Computed values

Sr2TiNbO6 in P4/mmm was studied in DFT-PBE, where its lattice constant a equals 4.007 Å, its lattice constant c equals 8.007 Å, its density equals 5.322 g/cm³, its mean distance to the nearest neighbour equals 2.149 Å, its shortest distance from Sr to its first shell of neighbours equals 2.746 Å and its longest distance from Sr to its first shell of neighbours equals 2.921 Å.
Within GFN1-xTB (tight binding), Ge in Ia-3 (-3% biaxial strain in the (111) plane, other dimensions held) is found to have a density of states within about 0.2 eV of the Fermi level of 0.189 states/eV per atom, an energy relative to the unstrained cell of 20.73 meV/atom and a mean in-plane stress, positive in tension of -5.313 GPa.